Simulation summary

Crystal; Symmetry; Case; Theory; Result
AlTa(PO4)2(SO4); Cc, monoclinic; -; HSE06; "electronic part of the relative permittivity (εel) 2.71; refractive index (RI) 1.65; double refraction 0.038; below-bandgap Fresnel reflectance 0.060; clamped-ion polarisability 19.5 Å³ per formula unit"
Hf2TiPt4Sb4; I-42m, tetragonal; T = 600 K; r2SCAN; "grain-interior phonon thermal conductivity parallel to a at 100 nm grain size 3.2 W m⁻¹ K⁻¹; κL ∥ b (within one 100 nm grain) 3.2 W m⁻¹ K⁻¹; intragranular κ_lat along the c axis (grain size 100 nm) 2.5 W m⁻¹ K⁻¹"